* tetragonal Hf2RuZn(1 1 0) surface (P4/mmm, #123), 11.4 Å thick: r2SCAN+SOC WF 4.3 eV
* rhombohedral CuRh2Sc4Zn(10-10) surface (R-3m, #166), 5.3 Å thick: PBEsol WF 3.4 eV
* TiVCoAl, (110) film, about 8 Å thick, with Mg for the outermost Al: PBEsol WF 3.4 eV
* Ti4PtZn, (101) film, about 9 Å thick: LDA WF 3.5 eV
* monoclinic Mo3Nb2S7Se3 (Cm, #8), sheet, N = 2 layers: rVV10 (remark: doubtful) WF 6.0 eV
* orthorhombic As2Ca(0 0 1) surface (Pnma, #62), 20.7 Å thick: LDA WF 3.7 eV
* Ni4Zn (R-3m), (10-11) surface, 4.3 Å film: HSE06 (remark: doubtful: the cells may differ in a second way, such as a distortion that only some of them made, so their differences needn't come from the stated change) WF 4.1 eV
* TaV5C4 (C2/m), (100) surface, 18.4 Å film: r2SCAN+SOC WF 4.4 eV
* monoclinic Hf2S5TaTe (Cm, #8), sheet, 1 monolayer: r2SCAN+D3(BJ)+SOC (remark: doubtful) WF 4.8 eV
* NiPd, (11-20) film, slab thickness of about 8 Å: HSE03 WF 4.5 eV
* hexagonal AgPd(11-20) surface (P-6m2, #187), 7.0 Å thick: HSE06 WF 4.2 eV
* trigonal BaCuO2(10-10) surface (P3121, #152), 16.3 Å thick: r2SCAN+rVV10 WF 3.9 eV
* hexagonal Ca3Ga3GePd2(10-10) surface (P-62m, #189), 18.8 Å thick: LDA WF 2.6 eV
* tetragonal Al3Au4(1 1 0) surface (I4/mmm, #139), 7.3 Å thick: PBEsol WF 4.7 eV
* tetragonal Mo3Nb2Ta(1 0 1) surface (P4/mmm, #123), 9.1 Å thick: r2SCAN WF 3.7 eV
* ZrTiSi4 (P-1), (010) surface, 10.0 Å film: WC WF 3.7 eV
* monoclinic PtSe6Ta2 (C2/m, #12), sheet, 1 monolayer: r2SCAN+D3(BJ) (remark: doubtful) WF 5.1 eV
* CaSnZn, (001) film, around 8 Å in thickness, indices relative to the ordered structure's axes, outermost Ca exchanged for Cd: WC WF 4.0 eV
* TaRh2 (Pnma), (001) surface, 8.2 Å film: PBEsol WF 4.2 eV
* monoclinic C2Ta2Ti(1 1 0) surface (C2/c, #15), 13.3 Å thick: PBEsol WF 3.9 eV
* Ag2WSe4, V substituting for W in a sheet, 1 in 4: r2SCAN+rVV10 WF 5.6 eV
* cubic CoU(1 1 0) surface (I213, #199), 4.4 Å thick: PBEsol WF 3.5 eV
* AlCuPdZn, (110) film, thickness of about 11 Å, with substitution of the outermost Al by In: PBEsol WF 4.6 eV
* orthorhombic Ge3Pd2Sc2(0 1 0) surface (Cmcm, #63), 8.8 Å thick: HSE06 WF 4.6 eV
* BiCaCu, (110) film, slab thickness of about 9 Å: MS0 WF 3.2 eV
* hexagonal AsRhZr(10-10) surface (P-62m, #189), 5.7 Å thick: HSEsol (remark: doubtful: the cells may differ in a second way, such as a distortion that only some of them made, so their differences needn't come from the stated change) WF 3.6 eV
* trigonal MoN4Nb2Zr(11-20) surface (P3m1, #156), 6.0 Å thick: LDA WF 3.6 eV
* Au2HfZn, (110) film, thickness of about 9 Å, with substitution of the outermost Hf by Zr: HSE06 WF 4.4 eV
* NpAsTe (P4/nmm), (100) surface, 8.1 Å film: PBEsol WF 4.0 eV
* orthorhombic In2IrO6(1 0 0) surface (Pnnm, #58), 10.0 Å thick: r2SCAN+D3(BJ)-ATM WF 6.5 eV
* monoclinic S3SeTaW (Cm, #8), sheet, N = 2 layers: r2SCAN+D3(BJ) (remark: doubtful) WF 6.0 eV
* cubic GaIrRhZn(1 1 0) surface (F-43m, #216), 8.5 Å thick: v2-sregTM WF 4.9 eV